According to LAK on r2SCAN geometries, an In atom (bonded to 5 O; 2.56 Å from the defect) at an O vacancy holding one H (charge -1; as H on metal; the missing O was bonded to 2 In and 1 Ga; nearest metals Ga at 2.1 Å, Ga at 2.3 Å, In at 2.6 Å, In at 2.8 Å and In at 3.5 Å) in InGaZnO₄ in the amorphous phase (remark: such values missed their lab check, which had only other elements; a learned potential made the glass; it may ionize in a larger cell; metals trap two of the electrons, and in HSE06 such forms are almost never as stable as charge +1) has a ¹¹⁵In quadrupolar coupling constant C_Q of -244 MHz.